First-principles data

Mg2Y2Cu2AsP3 (Cm, monoclinic) by HSE06 hybrid DFT (remark: doubtful) -> electron effective mass 0.49 electron masses
Ag2GaBTe2Se2 (C2, monoclinic) by DFT (PBEsol) (remark: doubtful) -> hole mass (harmonic mean over directions) 0.189 m_e